DFT results

According to r2SCAN, a (110)-oriented Cu8O7 surface [Cm] (O-terminated, with 2 Cu, O, O, 2 Cu, O, O, 2 Cu and O beneath) has a work function of 6.01 eV.

According to r2SCAN, a (101)-oriented SnPt5P surface [P4/mmm] (Pt-terminated, with Pt and Pt beneath) has a work function of 4.71 eV.

According to r2SCAN, the (10-11) surface of BaLaPd4Sn2 [P-6m2] (ending in Pd over Sn) has a work function of 3.93 eV.

According to r2SCAN, a (0001)-oriented Ni3Co surface [R-3m] (Ni-terminated, with Co beneath) has a work function of 4.77 eV.

At the r2SCAN level, a (0001)-oriented FeSc6Sb2 surface [P-62m] (Sc3Fe-terminated, with Sc3Sb2 beneath) shows a work function of 2.89 eV.

According to r2SCAN, a (10-10)-oriented CrSi2-type niobium digermanide surface (terminated by half a layer of Nb, with 2 Ge beneath) has a work function of 4.11 eV.

At the r2SCAN level, a (10-11)-oriented RhFeTi2Sb2 surface [R3m] (terminated by half a layer of Rh, with Ti beneath) shows a work function of 3.41 eV.

At the r2SCAN level, the (100) surface of Heusler Co2FeGe [Fm-3m] (ending in half a plane of FeGe over 2 Co) shows a work function of 4.27 eV.

At the r2SCAN level, a (001)-oriented Ga2Mg4Sr surface [Cmmm] (SrMg2-terminated, with Mg2Ga2 beneath) shows a work function of 3.20 eV.

According to r2SCAN, a (111)-oriented GaVMn2 surface [Fm-3m] (terminated by half a layer of Mn, with Ga beneath) has a work function of 3.68 eV.

At the r2SCAN level, the (100) surface of CaRhIn4 [Pmma] (ending in In over In and CaRhIn) shows a work function of 4.34 eV.

According to r2SCAN, a (10-11)-oriented In2Pd4LaSr surface [P-6m2] (Sr-terminated, with Pd beneath) has a work function of 2.82 eV.

At the r2SCAN level, the (001) surface of MgPtAu2O4 [P2/m] (ending in 2 O over MgPt) shows a work function of 7.75 eV.

At the r2SCAN level, the (100) surface of La2Mo2O7 [Pnnm] (ending in La over O) shows a work function of 3.17 eV.

According to r2SCAN, the (101) surface of Zr2Ti2GeSi [P4mm] (ending in Ti over GeSi, Ti and Zr) has a work function of 3.53 eV.

At the r2SCAN level, a (100)-oriented L12 Ni3Ge surface [Pm-3m] (NiGe-terminated, with 2 Ni beneath) shows a work function of 4.49 eV.